Computed values

Task: estimate the r2SCAN+rVV10 result for As2Rb3 (C2/c).
Answer: average net Bader charge per Rb atom 0.72 e and average net Bader charge per As atom -1.08 e

Task: estimate the r2SCAN+rVV10 result for C3H12Ag2Br2N6S3 (P2/c).
Answer: average net Bader charge per Ag atom 0.43 e, average net Bader charge per C atom 1.05 e, average net Bader charge per N atom -1.31 e, average net Bader charge per H atom 0.47 e, average net Bader charge per S atom -0.15 e and average net Bader charge per Br atom -0.68 e

Q: What does r2SCAN+rVV10 give for BiS2Y4 (Cmcm)?
A: The average net Bader charge per Y atom is 1.45 e, the average net Bader charge per Bi atom is -1.95 e and the average net Bader charge per S atom is -1.85 e.

Task: estimate the r²SCAN result for La3Ni6P5 (Pmmn).
Answer: average net Bader charge per La atom 1.53 e, average net Bader charge per Ni atom -0.03 e and average net Bader charge per P atom -0.89 e